Computed values

[r2SCAN+rVV10 shifted to the HSE06 gap] Gd4Se3S4 in C2/m, no. 12: n(0) = 2.52, ion-clamped dielectric constant = 6.35, n(589 nm) = 2.70, long-wavelength Δn = 0.070, birefringence Δn at 589 nm = 0.077, lowest photon energy with direct absorption coefficient α_dir ≥ 1 μm⁻¹ = 2.93 eV
[r2SCAN+U shifted to the HSE06 gap] AcCoF6 in C2/m, no. 12: n(0) = 1.64, ion-clamped dielectric constant = 2.69, n(589 nm) = 1.66, long-wavelength Δn = 0.079, birefringence Δn at 589 nm = 0.089, Abbe number Vd = 40
[r2SCAN shifted to the HSE06 gap] Sn3(P2O7)2 in P2_1/c, no. 14: n(0) = 1.73, ion-clamped dielectric constant = 3.00, n(589 nm) = 1.76, long-wavelength Δn = 0.012, birefringence Δn at 589 nm = 0.012, Abbe number Vd = 35
[r2SCAN+U shifted to the HSE06 gap] Ac2CoMnO6 in Fm-3m, no. 225: n(0) = 2.45, ion-clamped dielectric constant = 5.99, n(589 nm) = 2.69, lowest photon energy with direct absorption coefficient α_dir ≥ 1 μm⁻¹ = 2.98 eV, theoretical E_onset − Eg = 0.93 eV, lowest photon energy with direct absorption coefficient α_dir ≥ 10 μm⁻¹ = 2.98 eV
[r2SCAN+rVV10 shifted to the HSE06 gap] ZrGeTe3 in Pnma, no. 62: n(0) = 3.99, ion-clamped dielectric constant = 15.9, n(589 nm) = 3.97, long-wavelength Δn = 0.688, birefringence Δn at 589 nm = 1.153, lowest photon energy with direct absorption coefficient α_dir ≥ 1 μm⁻¹ = 0.44 eV
[r2SCAN shifted to the HSE06 gap] KAg2AsO4 in I-42m, no. 121: n(0) = 1.88, ion-clamped dielectric constant = 3.53, n(589 nm) = 1.94, long-wavelength Δn = 0.036, birefringence Δn at 589 nm = 0.043, lowest photon energy with direct absorption coefficient α_dir ≥ 1 μm⁻¹ = 2.89 eV
[r2SCAN shifted to the HSE06 gap] Hf2ON2 in C2/m, no. 12: n(0) = 2.55, ion-clamped dielectric constant = 6.50, n(589 nm) = 2.65, long-wavelength Δn = 0.105, birefringence Δn at 589 nm = 0.129, Abbe number Vd = 20
[r2SCAN shifted to the HSE06 gap] K4(O2)6Br in Im-3: n(0) = 1.94, ion-clamped dielectric constant = 3.76, n(589 nm) = 0.54, lowest photon energy with direct absorption coefficient α_dir ≥ 1 μm⁻¹ = 1.55 eV, theoretical E_onset − Eg = 0.09 eV, lowest photon energy with direct absorption coefficient α_dir ≥ 10 μm⁻¹ = 1.72 eV
[r2SCAN+U shifted to the HSE06 gap] 2H-cuprous ferrite: n(0) = 2.58, ion-clamped dielectric constant = 6.64, n(589 nm) = 3.60, long-wavelength Δn = 0.108, birefringence Δn at 589 nm = 0.364, lowest photon energy with direct absorption coefficient α_dir ≥ 1 μm⁻¹ = 1.98 eV
[r2SCAN+rVV10 shifted to the HSE06 gap] HfZr2Se6 in P-3m1, no. 164: n(0) = 3.17, ion-clamped dielectric constant = 10.1, n(589 nm) = 4.39, long-wavelength Δn = 0.504, birefringence Δn at 589 nm = 0.841, lowest photon energy with direct absorption coefficient α_dir ≥ 1 μm⁻¹ = 1.86 eV
[r2SCAN shifted to the HSE06 gap with spin–orbit coupling] La3MgAlTe7 in P6_3, no. 173: n(0) = 2.98, ion-clamped dielectric constant = 8.86, n(589 nm) = 3.53, long-wavelength Δn = 0.008, birefringence Δn at 589 nm = 0.014, lowest photon energy with direct absorption coefficient α_dir ≥ 1 μm⁻¹ = 2.17 eV
[r2SCAN+rVV10 shifted to the HSE06 gap] Pb2HgCl4 in C2/m, no. 12: n(0) = 2.13, ion-clamped dielectric constant = 4.54, n(589 nm) = 2.31, long-wavelength Δn = 0.220, birefringence Δn at 589 nm = 0.448, lowest photon energy with direct absorption coefficient α_dir ≥ 1 μm⁻¹ = 2.34 eV